Calculated properties

Within r2SCAN meta-GGA, Y$_2$HfP$_3$(001) surface (I4/mmm) (16.3 Å thick film) is found to have an average DOS within approximately ±0.2 eV of the Fermi level of 0.282 states/eV per atom.
Within DFT-LDA, InSnBi (P3m1) is found to have an average DOS within approximately ±0.2 eV of the Fermi level of 0.541 states/eV per atom and a mean Fermi speed of 10.67 10⁵ m/s.
A (110) thin film of Co$_2$Pt$_2$NiAl (about 8 Å thick, with boron in place of the outermost aluminum) was studied in DFT (PBEsol), where its average DOS within approximately ±0.2 eV of the Fermi level equals 1.200 states/eV per atom, its spin polarization near the Fermi level equals -50.68 % and its highest spin magnetic moment among all atomic sites equals 2.007 Bohr magnetons.
Within DFT (PBEsol), In$_3$Te(110) surface (Pnma) (8.8 Å thick film) (remark: doubtful) is found to have an average DOS within approximately ±0.2 eV of the Fermi level of 0.245 states/eV per atom.
La$_2$Pt$_3$NiIn$_2$(11$\bar{2}$0) surface (P3m1) (9.1 Å thick film) was studied in HSE06 hybrid DFT, where its average DOS within approximately ±0.2 eV of the Fermi level equals 0.399 states/eV per atom.
Au$_2$GaSb(110) surface (I$\bar{4}$2d) (9.6 Å thick film) was studied in DFT (PBEsol), where its average DOS within approximately ±0.2 eV of the Fermi level equals 0.444 states/eV per atom.
MgTaPt$_2$(110) surface (P4/mmm) (6.1 Å thick film) was studied in DFT (PBEsol) (remark: doubtful), where its average DOS within approximately ±0.2 eV of the Fermi level equals 0.581 states/eV per atom.
Within DFT (PBEsol), Mg$_3$Ru(100) surface (I4/mmm) (8.2 Å thick film) is found to have an average DOS within approximately ±0.2 eV of the Fermi level of 0.752 states/eV per atom.
Within HSE06 hybrid DFT, CaAg$_2$Zn$_2$(100) surface (I4/mmm) (6.2 Å thick film) is found to have an average DOS within approximately ±0.2 eV of the Fermi level of 0.347 states/eV per atom.
The (10-10) surface of Y4PdZn2Al (R-3m) (5.7 Å film) was studied in DFT (PBEsol), where its average DOS within approximately ±0.2 eV of the Fermi level equals 0.791 states/eV per atom.
A (11$\bar{2}$0) thin film of Au$_2$InSn (film thickness ~8 Å, plane indexed on the ordered lattice, Al replacing the outermost In atoms) was studied in HSE03, where its average DOS within approximately ±0.2 eV of the Fermi level equals 0.255 states/eV per atom.
In$_3$Se(10$\bar{1}$0) surface (R$\bar{3}$m) (4.5 Å thick film) was studied in HISS, where its average DOS within approximately ±0.2 eV of the Fermi level equals 0.216 states/eV per atom.
Ta$_2$NbC$_3$(10$\bar{1}$0) surface (P$\bar{3}$m1) (10.9 Å thick film) was studied in MS1, where its average DOS within approximately ±0.2 eV of the Fermi level equals 0.368 states/eV per atom.
ScHfRhCo (F$\bar{4}$3m) was studied in optB86b-vdW, where its average DOS within approximately ±0.2 eV of the Fermi level equals 0.767 states/eV per atom, its mean Fermi speed equals 4.028 10⁵ m/s, its spin polarization near the Fermi level equals 0.79 % and its highest spin magnetic moment among all atomic sites equals 0.615 Bohr magnetons.
The (110) surface of Y8C4Bi (C2/m) (10.4 Å film) was studied in optB88-vdW, where its average DOS within approximately ±0.2 eV of the Fermi level equals 0.770 states/eV per atom.
Within r2SCAN meta-GGA, TiAu$_2$Zn$_2$ (Cmcm) is found to have an average DOS within approximately ±0.2 eV of the Fermi level of 0.389 states/eV per atom.